* amorphous In-Ga-Zn oxide (In:Ga:Zn = 5:1:6), O atom (bonded to 1 In and 2 Zn; 3.33 Å from the defect) at an O vacancy (charge +2; the missing O was bonded to 2 In and 2 Zn; nearest metals Zn at 2.2 Å, In at 2.2 Å, Zn at 2.6 Å, In at 2.6 Å and Ga at 3.3 Å): DFT (r2SCAN) (remark: not checked against measurements; a learned potential made the glass; without the cell's charged background, about 0.2 eV higher per unit of positive charge; with the core hole its sign may differ) initial-state oxygen 1s core-electron binding energy minus its mean value in the film without defects -0.31 eV, initial-state contribution to the O 1s binding energy shift, referenced to the same atom with no defect present 0.13 eV
* Ga₂O₃ with an amorphous structure, O atom (bonded to 3 Ga; 3.15 Å from the defect) at interstitial H (charge +1; as a hydroxyl; nearest metals Ga at 2.4 Å, Ga at 2.5 Å, Ga at 2.7 Å, Ga at 3.0 Å and Ga at 3.5 Å): DFT (r2SCAN) (remark: not checked against measurements; a learned potential made the glass; includes a lasting rearrangement of the glass; without the cell's charged background, about 0.2 eV higher per unit of positive charge; with the core hole its sign may differ) initial-state oxygen 1s core-electron binding energy minus its mean value in the film without defects -0.21 eV, initial-state contribution to the O 1s binding energy shift, referenced to the same atom with no defect present -0.05 eV
* amorphous In-Ga oxide (In:Ga = 2:1), O atom (bonded to 3 In and 1 Ga; 3.56 Å from the defect) at two interstitial H from a split H2 (charge 0; as one H on metal and a hydroxyl; the metals nearest to either H are In at 1.8 Å, Ga at 2.6 Å, In at 2.7 Å, In at 2.7 Å and In at 2.8 Å): DFT (r2SCAN) (remark: not checked against measurements; a learned potential made the glass; with the core hole its sign may differ) initial-state oxygen 1s core-electron binding energy minus its mean value in the film without defects 0.12 eV, initial-state contribution to the O 1s binding energy shift, referenced to the same atom with no defect present -0.06 eV
* amorphous In-Ga-Zn-O (In:Ga:Zn = 2:3:1), O atom (bonded to 1 In, 1 Ga and 1 Zn; to 1 In, 1 Ga and 2 Zn without the defect; 2.39 Å from the defect) at interstitial H (charge -1; as a hydroxyl; nearest metals Zn at 2.3 Å, Zn at 2.4 Å, Ga at 2.5 Å, Ga at 2.6 Å and Zn at 2.7 Å): DFT (r2SCAN) (remark: not checked against measurements; a learned potential made the glass; metals trap two of the electrons, and in HSE06 such forms are almost never as stable as charge +1; without the cell's charged background, about 0.2 eV higher per unit of positive charge; with the core hole its sign may differ) initial-state oxygen 1s core-electron binding energy minus its mean value in the film without defects -0.43 eV, initial-state contribution to the O 1s binding energy shift, referenced to the same atom with no defect present -0.29 eV
* amorphous Ga-Zn oxide (Ga:Zn = 5:1), O atom (neighbours Ga at 1.81 Å (which has 4 O), Ga at 1.82 Å (4 O), Zn at 2.07 Å (4 O); 3.41 Å from the defect) at an O vacancy (charge 0; the missing O was bonded to 2 Ga and 1 Zn; nearest metals Ga at 1.2 Å, Ga at 1.6 Å, Zn at 2.5 Å, Ga at 3.1 Å and Ga at 3.3 Å): DFT (r2SCAN) (remark: not checked against measurements; a learned potential made the glass; with the core hole its sign may differ) initial-state oxygen 1s core-electron binding energy minus its mean value in the film without defects -0.39 eV, initial-state contribution to the O 1s binding energy shift, referenced to the same atom with no defect present -0.30 eV
* amorphous indium-gallium oxide (1:5 In:Ga), O atom (neighbours Ga at 1.84 Å (which has 4 O), Ga at 1.86 Å (5 O), Ga at 1.93 Å (4 O); 2.46 Å from the defect) at an O vacancy with two H 3.9 and 4.1 Å away (charge 0; as two H on metals; the missing O was bonded to 3 Ga; the metals nearest to the vacant site are Ga at 2.1 Å, Ga at 2.1 Å, Ga at 2.8 Å, Ga at 2.9 Å and Ga at 2.9 Å): DFT (r2SCAN) (remark: not checked against measurements; a learned potential made the glass; includes a lasting rearrangement of the glass; with the core hole its sign may differ) initial-state oxygen 1s core-electron binding energy minus its mean value in the film without defects -0.35 eV, initial-state contribution to the O 1s binding energy shift, referenced to the same atom with no defect present -1.07 eV
* amorphous indium-zinc oxide (1:5 In:Zn), O atom (bonded to 1 In and 3 Zn; 2.92 Å from the defect) at an O vacancy holding one H (charge +1; as H on metal; the missing O was bonded to 4 Zn; nearest metals Zn at 1.9 Å, Zn at 2.0 Å, Zn at 2.1 Å, Zn at 2.1 Å and Zn at 3.5 Å): DFT (r2SCAN) (remark: not checked against measurements; a learned potential made the glass; without the cell's charged background, about 0.2 eV higher per unit of positive charge; with the core hole its sign may differ) initial-state oxygen 1s core-electron binding energy minus its mean value in the film without defects -0.44 eV, initial-state contribution to the O 1s binding energy shift, referenced to the same atom with no defect present -0.02 eV
* amorphous InGaZnO₄ with a low mass density of 4.75 g cm⁻³, O atom (bonded to 2 In and 1 Ga; 2.55 Å from the defect) at an O vacancy holding one H (charge -1; as H on metal; the missing O was bonded to 3 In; nearest metals In at 1.7 Å, In at 1.7 Å, In at 2.2 Å, Zn at 3.1 Å and Zn at 3.3 Å): DFT (r2SCAN) (remark: not checked against measurements; a learned potential made the glass; it may ionize in a larger cell; metals trap two of the electrons, and in HSE06 such forms are almost never as stable as charge +1; without the cell's charged background, about 0.2 eV higher per unit of positive charge; with the core hole its sign may differ) initial-state oxygen 1s core-electron binding energy minus its mean value in the film without defects -0.71 eV, initial-state contribution to the O 1s binding energy shift, referenced to the same atom with no defect present -0.23 eV
* amorphous gallium-zinc oxide (1:1 Ga:Zn), O atom (bonded to 2 Ga and 2 Zn; to 2 Ga and 1 Zn without the defect; 3.00 Å from the defect) at an O vacancy (charge +2; the missing O was bonded to 2 Ga and 1 Zn; nearest metals Ga at 2.0 Å, Ga at 2.1 Å, Zn at 2.1 Å, Ga at 2.2 Å and Ga at 3.2 Å): DFT (r2SCAN) (remark: not checked against measurements; a learned potential made the glass; includes a lasting rearrangement of the glass; without the cell's charged background, about 0.2 eV higher per unit of positive charge; with the core hole its sign may differ) initial-state oxygen 1s core-electron binding energy minus its mean value in the film without defects 0.33 eV, initial-state contribution to the O 1s binding energy shift, referenced to the same atom with no defect present 0.24 eV
* amorphous gallium-zinc oxide (1:2 Ga:Zn), O atom (bonded to 2 Ga and 1 Zn; 3.98 Å from the defect) at interstitial H (charge +1; as a hydroxyl; nearest metals Zn at 2.3 Å, Zn at 2.4 Å, Ga at 2.5 Å, Zn at 2.5 Å and Zn at 2.5 Å): DFT (r2SCAN) (remark: not checked against measurements; a learned potential made the glass; without the cell's charged background, about 0.2 eV higher per unit of positive charge; with the core hole its sign may differ) initial-state oxygen 1s core-electron binding energy minus its mean value in the film without defects 0.64 eV, initial-state contribution to the O 1s binding energy shift, referenced to the same atom with no defect present 0.11 eV
* amorphous In-Ga-Zn-O (In:Ga:Zn = 1:3:6), O atom (bonded to 1 Ga and 3 Zn; 3.42 Å from the defect) at interstitial H (charge -1; as a hydroxyl; nearest metals Zn at 2.3 Å, Zn at 2.4 Å, Ga at 2.6 Å, Zn at 2.6 Å and In at 3.0 Å): DFT (r2SCAN) (remark: not checked against measurements; a learned potential made the glass; metals trap two of the electrons, and in HSE06 such forms are almost never as stable as charge +1; includes a lasting rearrangement of the glass; without the cell's charged background, about 0.2 eV higher per unit of positive charge; with the core hole its sign may differ) initial-state oxygen 1s core-electron binding energy minus its mean value in the film without defects 0.64 eV, initial-state contribution to the O 1s binding energy shift, referenced to the same atom with no defect present 0.25 eV
* amorphous In-Ga-Zn oxide (In:Ga:Zn = 2:1:2), O atom (bonded to 2 In and 1 Zn; to 3 In and 1 Zn without the defect; 2.66 Å from the defect) at an O vacancy (charge +2; the missing O was bonded to 1 In, 1 Ga and 2 Zn; nearest metals Ga at 2.1 Å, Zn at 2.4 Å, In at 2.6 Å, Zn at 2.8 Å and In at 3.1 Å): DFT (r2SCAN) (remark: not checked against measurements; a learned potential made the glass; includes a lasting rearrangement of the glass; without the cell's charged background, about 0.2 eV higher per unit of positive charge; with the core hole its sign may differ) initial-state oxygen 1s core-electron binding energy minus its mean value in the film without defects -0.36 eV, initial-state contribution to the O 1s binding energy shift, referenced to the same atom with no defect present 0.09 eV
* amorphous In-Ga-Zn-O (In:Ga:Zn = 3:1:1), O atom (bonded to 1 In and 3 Zn; 3.20 Å from the defect) at an O vacancy (charge 0; the missing O was bonded to 2 In and 2 Zn; nearest metals Zn at 1.6 Å, Zn at 1.8 Å, In at 1.8 Å, In at 2.5 Å and Zn at 3.7 Å): DFT (r2SCAN) (remark: not checked against measurements; a learned potential made the glass; with the core hole its sign may differ) initial-state oxygen 1s core-electron binding energy minus its mean value in the film without defects 0.51 eV, initial-state contribution to the O 1s binding energy shift, referenced to the same atom with no defect present -0.04 eV
* amorphous In-Ga-Zn-O (In:Ga:Zn = 1:3:2), O atom (bonded to 1 In and 2 Ga; to 1 In, 2 Ga and 1 Zn without the defect; 2.57 Å from the defect) at an O vacancy (charge 0; the missing O was bonded to 2 Ga and 2 Zn; nearest metals Zn at 1.5 Å, Ga at 1.5 Å, Zn at 2.3 Å, Ga at 2.3 Å and Ga at 3.5 Å): DFT (r2SCAN) (remark: not checked against measurements; a learned potential made the glass; with the core hole its sign may differ) initial-state oxygen 1s core-electron binding energy minus its mean value in the film without defects -0.32 eV, initial-state contribution to the O 1s binding energy shift, referenced to the same atom with no defect present 0.08 eV
* amorphous indium-gallium oxide (1:1 In:Ga), O atom (bonded to 2 In and 2 Ga; to 1 In and 2 Ga without the defect; 3.15 Å from the defect) at an O vacancy holding two H (charge 0; as two H on metals; the missing O was bonded to 2 In and 1 Ga; nearest metals Ga at 1.7 Å, In at 2.2 Å, In at 2.2 Å, In at 3.6 Å and Ga at 3.7 Å): DFT (r2SCAN) (remark: not checked against measurements; a learned potential made the glass; with the core hole its sign may differ) initial-state oxygen 1s core-electron binding energy minus its mean value in the film without defects 0.37 eV, initial-state contribution to the O 1s binding energy shift, referenced to the same atom with no defect present -0.07 eV
* amorphous In-Ga-Zn-O (In:Ga:Zn = 2:1:1), O atom (bonded to 3 In and 1 Zn; 3.78 Å from the defect) at an O vacancy holding one H (charge -1; as H on metal; the missing O was bonded to 2 In and 1 Ga; nearest metals In at 2.0 Å, In at 2.1 Å, Ga at 2.1 Å, Zn at 2.7 Å and Zn at 3.2 Å): DFT (r2SCAN) (remark: not checked against measurements; a learned potential made the glass; it may ionize in a larger cell; metals trap two of the electrons, and in HSE06 such forms are almost never as stable as charge +1; without the cell's charged background, about 0.2 eV higher per unit of positive charge; with the core hole its sign may differ) initial-state oxygen 1s core-electron binding energy minus its mean value in the film without defects -0.14 eV, initial-state contribution to the O 1s binding energy shift, referenced to the same atom with no defect present -0.16 eV
* amorphous indium-zinc oxide (2:1 In:Zn), O atom (bonded to 2 In and 2 Zn; 3.47 Å from the defect) at interstitial H (charge -1; as a hydroxyl; nearest metals In at 2.2 Å, In at 2.5 Å, Zn at 2.5 Å, In at 2.9 Å and Zn at 3.2 Å): DFT (r2SCAN) (remark: not checked against measurements; a learned potential made the glass; it may ionize in a larger cell; metals trap two of the electrons, and in HSE06 such forms are almost never as stable as charge +1; without the cell's charged background, about 0.2 eV higher per unit of positive charge; with the core hole its sign may differ) initial-state oxygen 1s core-electron binding energy minus its mean value in the film without defects -0.18 eV, initial-state contribution to the O 1s binding energy shift, referenced to the same atom with no defect present -0.05 eV
* amorphous gallium-zinc oxide (2:1 Ga:Zn), O atom (bonded to 1 Ga and 2 Zn; 3.45 Å from the defect) at an O vacancy (charge +2; the missing O was bonded to 2 Ga and 1 Zn; nearest metals Zn at 2.6 Å, Zn at 3.0 Å, Ga at 3.1 Å, Ga at 3.2 Å and Ga at 3.6 Å): DFT (r2SCAN) (remark: not checked against measurements; a learned potential made the glass; without the cell's charged background, about 0.2 eV higher per unit of positive charge; with the core hole its sign may differ) initial-state oxygen 1s core-electron binding energy minus its mean value in the film without defects -0.74 eV, initial-state contribution to the O 1s binding energy shift, referenced to the same atom with no defect present -0.03 eV
* amorphous In-Ga-Zn-O (In:Ga:Zn = 1:4:1), O atom (bonded to 1 In, 2 Ga and 1 Zn; 2.93 Å from the defect) at an O vacancy (charge 0; the missing O was bonded to 1 In, 1 Ga and 1 Zn; nearest metals Ga at 1.5 Å, In at 1.6 Å, Zn at 2.2 Å, Ga at 3.3 Å and Ga at 3.6 Å): DFT (r2SCAN) (remark: not checked against measurements; a learned potential made the glass; with the core hole its sign may differ) initial-state oxygen 1s core-electron binding energy minus its mean value in the film without defects 0.85 eV, initial-state contribution to the O 1s binding energy shift, referenced to the same atom with no defect present 0.28 eV
* amorphous In-Ga oxide (In:Ga = 3:1), O atom (bonded to 3 In; 2.68 Å from the defect) at interstitial H (charge -1; as H on metal; nearest metals In at 1.8 Å, In at 2.1 Å, In at 2.3 Å, In at 2.8 Å and In at 3.5 Å): DFT (r2SCAN) (remark: not checked against measurements; a learned potential made the glass; usually not the lowest form at this charge; without the cell's charged background, about 0.2 eV higher per unit of positive charge; with the core hole its sign may differ) initial-state oxygen 1s core-electron binding energy minus its mean value in the film without defects -0.67 eV, initial-state contribution to the O 1s binding energy shift, referenced to the same atom with no defect present -0.12 eV
* amorphous In-Zn oxide (In:Zn = 5:1), O atom (bonded to 3 In; 3.59 Å from the defect) at interstitial H (charge +1; as a hydroxyl; nearest metals Zn at 2.5 Å, Zn at 2.5 Å, In at 2.7 Å, In at 2.7 Å and In at 2.8 Å): DFT (r2SCAN) (remark: not checked against measurements; a learned potential made the glass; without the cell's charged background, about 0.2 eV higher per unit of positive charge; with the core hole its sign may differ) initial-state oxygen 1s core-electron binding energy minus its mean value in the film without defects -0.62 eV, initial-state contribution to the O 1s binding energy shift, referenced to the same atom with no defect present -0.09 eV
* amorphous In-Ga-Zn oxide (In:Ga:Zn = 1:1:2), O atom (bonded to 2 Ga and 1 Zn; 3.55 Å from the defect) at an O vacancy holding two H (charge +2; as one H on metal and a hydroxyl; the missing O was bonded to 2 In and 2 Zn; nearest metals Zn at 1.9 Å, In at 2.2 Å, In at 2.5 Å, Zn at 2.6 Å and Ga at 3.3 Å): DFT (r2SCAN) (remark: not checked against measurements; a learned potential made the glass; without the cell's charged background, about 0.2 eV higher per unit of positive charge; with the core hole its sign may differ) initial-state oxygen 1s core-electron binding energy minus its mean value in the film without defects 0.04 eV, initial-state contribution to the O 1s binding energy shift, referenced to the same atom with no defect present 0.14 eV
* amorphous In-Ga-Zn-O (In:Ga:Zn = 10:1:1), O atom (bonded to 3 In; 3.39 Å from the defect) at an O vacancy holding one H (charge -1; as H on metal; the missing O was bonded to 4 In; nearest metals In at 2.0 Å, In at 2.0 Å, In at 2.5 Å, In at 2.5 Å and Zn at 3.4 Å): DFT (r2SCAN) (remark: not checked against measurements; a learned potential made the glass; it may ionize in a larger cell; metals trap two of the electrons, and in HSE06 such forms are almost never as stable as charge +1; without the cell's charged background, about 0.2 eV higher per unit of positive charge; with the core hole its sign may differ) initial-state oxygen 1s core-electron binding energy minus its mean value in the film without defects -0.31 eV, initial-state contribution to the O 1s binding energy shift, referenced to the same atom with no defect present 0.03 eV
* amorphous In-Ga-Zn-O (In:Ga:Zn = 3:2:1), O atom (bonded to 3 Ga; 2.90 Å from the defect) at an O vacancy holding one H (charge -1; as H on metal; the missing O was bonded to 2 In and 2 Ga; nearest metals Ga at 1.6 Å, In at 2.1 Å, Ga at 2.2 Å, In at 2.8 Å and Zn at 3.4 Å): DFT (r2SCAN) (remark: not checked against measurements; a learned potential made the glass; it may ionize in a larger cell; metals trap two of the electrons, and in HSE06 such forms are almost never as stable as charge +1; without the cell's charged background, about 0.2 eV higher per unit of positive charge; with the core hole its sign may differ) initial-state oxygen 1s core-electron binding energy minus its mean value in the film without defects 0.23 eV, initial-state contribution to the O 1s binding energy shift, referenced to the same atom with no defect present -0.20 eV